r2SCAN run on Sc2Rh12Si7 [P-3] finished: colour CIELAB (L*) = 81, colour CIELAB (a*) = -1, colour CIELAB (b*) = 5, colour CIELAB (C*) = 5
r2SCAN run on niobium pentoxide (Nb2O5) [C2, #5] finished: field gradient Vzz (Nb) = -16.7 ×10²¹ V/m², field gradient's asymmetry (Nb) = 0.85, quadrupole coupling size (Nb) = 130 MHz, highest NQR line (Nb) = 20.3 MHz
r2SCAN run on Mg6AuIn [P4/mmm, #123] finished: plasma frequency = 7.06 eV, rms Fermi velocity = 10.7 ×10⁵ m/s, resistivity times mean free path = 11.2 ×10⁻¹⁶ Ω m², lowest plasma frequency = 7.05 eV, highest plasma frequency = 7.07 eV, resistivity times mean free path along best axis = 11.1 ×10⁻¹⁶ Ω m²
r2SCAN+rVV10 run on C14H4N2O8Pb2 [C2/c, #15] finished: electron mass (along b) = 1.5 m_e, electron mass (along c) = 2.5 m_e